Computed values

- MAX-phase AlNTi2, DFT-r2SCAN optimised crystal structure: r2SCAN + Boltzmann transport with a constant mean free path (remark: this method missed its lab check; the bands' parts of the mean Hall coefficient nearly cancel, so unequal scattering could change even its sign) weak-field ordinary Hall coefficient at 295 K with the magnetic field along the a axis -0.206 ×10⁻¹⁰ m³/C, ordinary part of the weak-field Hall coefficient at 295 K for H//c (RH < 0 if electron-like) -2.45 ×10⁻¹⁰ m³/C, low-field ordinary Hall constant at 295 K, averaged over field directions (positive if hole-like) -0.953 ×10⁻¹⁰ m³/C
- the aqueous cleavage of the Ge-N bond of Ge(OH)3-NH2 (a cluster model of the oxidised surface of a nitride of Ge) by OH⁻, 3 further explicit waters, etchant at 1 mol/L, associative path: r2SCAN-D4/SMD//B3LYP-D4 (remark: this method missed its lab check) Gibbs free energy barrier at 25 °C (largest rise from the reactants or any preceding minimum) 27.6 kJ/mol, decadic logarithm of the Eyring–Polanyi rate per bond in s⁻¹ at 25 °C with etchant at 1 mol dm⁻³ 8.0